- MoInO₄F in C2/m: r2SCAN0 calculated width of the largest electronic gap close to EF 6.660 eV, calculated energy gap between occupied and unoccupied states 6.660 eV
- CdMn2Br6 in P-31m: rVV10 formation energy per atom -1.04 eV atom⁻¹